Simulation summary

Q: What does r²SCAN with half a core hole give for an O atom (neighbours Ga at 1.89 Å (which has 4 O), Ga at 1.90 Å (3 O), Zn at 2.05 Å (4 O), Zn at 2.37 Å (4 O); 2.36 Å from the defect) at an O vacancy (charge 0; the missing O was bonded to 1 In, 1 Ga and 2 Zn; nearest metals Ga at 1.7 Å, In at 1.9 Å, Zn at 2.4 Å, Zn at 2.9 Å and Zn at 2.9 Å) in amorphous In-Ga-Zn oxide (In:Ga:Zn = 3:1:2) (1 eV broadening, energy scale calibrated to ZnO's measured peak) (remark: such values missed their lab check; a learned potential made the glass; includes a lasting rearrangement of the glass)?
A: The leading-edge position of the O K-edge XAS at σ_abs = 0.25 Mb is 532.45 eV, the E_centroid (O K-edge XAS, 528–548 eV) is 538.79 eV, the energy of the 1st of 3 peaks in the oxygen K-edge X-ray absorption spectrum is 534.8 eV, the E_peak (O K-edge XAS, 2nd of 3 peaks) is 537.5 eV and the O K-edge XAS peak energy E_peak (3rd of 3) is 546.3 eV.

Task: estimate the LAK with a full core hole on r²SCAN geometries result for an O atom (neighbours Ga at 1.89 Å (which has 5 O), Zn at 1.99 Å (4 O), In at 2.13 Å (6 O), In at 2.48 Å (6 O)) in non-crystalline In–Ga–Zn oxide with [In]:[Ga]:[Zn] = 1:3:6 (pristine structure from quench run 4, 1 eV line broadening, absolute energy scale set by the measured peak of ZnO) (remark: such values missed their lab check; a learned potential made the glass).
Answer: leading-edge position of the O K-edge XAS at σ_abs = 0.25 Mb 531.70 eV, E_centroid (O K-edge XAS, 528–548 eV) 538.62 eV, energy of the 1st of 3 peaks in the oxygen K-edge X-ray absorption spectrum 533.8 eV, E_peak (O K-edge XAS, 2nd of 3 peaks) 537.5 eV and O K-edge XAS peak energy E_peak (3rd of 3) 540.9 eV

Q: What does r²SCAN with half a core hole give for an O atom (neighbours In at 2.10 Å (which has 5 O), In at 2.11 Å (6 O), In at 2.15 Å (6 O)) in amorphous In-Ga-Zn oxide (In:Ga:Zn = 5:1:3) (defect-free, quenched sample 1, 1 eV broadening, energy scale calibrated to ZnO's measured peak) (remark: such values missed their lab check; a learned potential made the glass)?
A: The leading-edge position of the O K-edge XAS at σ_abs = 0.25 Mb is 531.03 eV, the E_centroid (O K-edge XAS, 528–548 eV) is 538.27 eV, the energy of the 1st of 5 peaks in the oxygen K-edge X-ray absorption spectrum is 532.8 eV, the E_peak (O K-edge XAS, 2nd of 5 peaks) is 534.4 eV, the O K-edge XAS peak energy E_peak (3rd of 5) is 537.3 eV and the position of the 4th of 5 absorption peaks at the O K edge is 544.2 eV.

Q: What does LAK with a full core hole on r²SCAN geometries give for an O atom (neighbours Zn at 2.02 Å (which has 4 O), Zn at 2.04 Å (4 O), In at 2.06 Å (5 O), In at 2.16 Å (6 O)) in amorphous form of InGaZnO4 (pristine structure from quench run 4, 1 eV line broadening, absolute energy scale set by the measured peak of ZnO) (remark: such values missed their lab check; a learned potential made the glass)?
A: The leading-edge position of the O K-edge XAS at σ_abs = 0.25 Mb is 531.81 eV, the E_centroid (O K-edge XAS, 528–548 eV) is 538.56 eV, the energy of the 1st of 3 peaks in the oxygen K-edge X-ray absorption spectrum is 535.0 eV, the E_peak (O K-edge XAS, 2nd of 3 peaks) is 537.9 eV and the O K-edge XAS peak energy E_peak (3rd of 3) is 539.7 eV.

Q: What does LAK with a full core hole on r²SCAN geometries give for an O atom (neighbours In at 2.08 Å (which has 6 O), In at 2.15 Å (5 O), In at 2.16 Å (5 O), In at 2.26 Å (6 O)) in amorphous In2O3 (defect-free, quenched sample 1, 1 eV broadening, energy scale calibrated to ZnO's measured peak) (remark: such values missed their lab check; a learned potential made the glass)?
A: The leading-edge position of the O K-edge XAS at σ_abs = 0.25 Mb is 531.77 eV, the E_centroid (O K-edge XAS, 528–548 eV) is 538.38 eV, the energy of the 1st of 2 peaks in the oxygen K-edge X-ray absorption spectrum is 533.6 eV and the E_peak (O K-edge XAS, 2nd of 2 peaks) is 538.2 eV.

Task: estimate the r²SCAN with half a core hole result for an O atom (neighbours Zn at 1.90 Å (which has 4 O), Zn at 2.04 Å (4 O), In at 2.11 Å (6 O), In at 2.21 Å (6 O)) in a-InZnO (In:Zn = 1:1) (pristine structure from quench run 1, 1 eV line broadening, absolute energy scale set by the measured peak of ZnO) (remark: such values missed their lab check; a learned potential made the glass).
Answer: leading-edge position of the O K-edge XAS at σ_abs = 0.25 Mb 531.59 eV, E_centroid (O K-edge XAS, 528–548 eV) 538.86 eV, energy of the 1st of 2 peaks in the oxygen K-edge X-ray absorption spectrum 535.2 eV and E_peak (O K-edge XAS, 2nd of 2 peaks) 538.2 eV

Task: estimate the r²SCAN with a full core hole result for an O atom (neighbours Zn at 1.92 Å (which has 4 O), Zn at 1.97 Å (6 O), In at 2.12 Å (5 O), Ga at 2.17 Å (6 O); 2.95 Å from the defect) at an O vacancy (charge 0; the missing O was bonded to 1 In, 1 Ga and 2 Zn; nearest metals Zn at 1.8 Å, Ga at 2.1 Å, In at 2.5 Å, Zn at 2.6 Å and Zn at 2.9 Å) in amorphous In-Ga-Zn oxide (In:Ga:Zn = 1:1:2) (1 eV broadening, energy scale calibrated to ZnO's measured peak) (remark: such values missed their lab check; a learned potential made the glass).
Answer: leading-edge position of the O K-edge XAS at σ_abs = 0.25 Mb 531.49 eV, E_centroid (O K-edge XAS, 528–548 eV) 538.73 eV, energy of the 1st of 3 peaks in the oxygen K-edge X-ray absorption spectrum 535.2 eV, E_peak (O K-edge XAS, 2nd of 3 peaks) 538.6 eV and O K-edge XAS peak energy E_peak (3rd of 3) 546.8 eV

Q: What does r²SCAN with a full core hole give for an O atom (neighbours Ga at 1.84 Å (which has 4 O), Ga at 1.85 Å (4 O), In at 2.10 Å (6 O)) in a-InGaO (In:Ga = 1:1) (pristine structure from quench run 4, 1 eV line broadening, absolute energy scale set by the measured peak of ZnO) (remark: such values missed their lab check; a learned potential made the glass)?
A: The leading-edge position of the O K-edge XAS at σ_abs = 0.25 Mb is 532.51 eV, the E_centroid (O K-edge XAS, 528–548 eV) is 538.97 eV, the energy of the 1st of 3 peaks in the oxygen K-edge X-ray absorption spectrum is 534.7 eV, the E_peak (O K-edge XAS, 2nd of 3 peaks) is 538.5 eV and the O K-edge XAS peak energy E_peak (3rd of 3) is 546.8 eV.